First-principles data

Q: What does GAM give for Ni3Fe intermetallic (space group No. 59) (ε_biax = -1% in the (001) plane) (remark: doubtful: the average over energy may be far from the value at the Fermi level itself, and can even change the other way)?
A: The density of states within about 0.2 eV of the Fermi level is 0.839 states/eV per atom.

Q: What does PET-OMat-S+D3(BJ) (machine-learned potential) give for fcc Ar (space group Fm-3m)?
A: The volume is 39.1 Å³ per atom.

Q: What does optPBE-vdW give for TiAu6Sn (space group C2/m)?
A: The volume is 18.9 Å³ per atom.

Task: estimate the GGA-PBEsol result for Mo3Cr2 intermetallic (space group No. 123) (uniaxial strain ε = +1.2% along [001]).
Answer: volume 13.8 Å³ per atom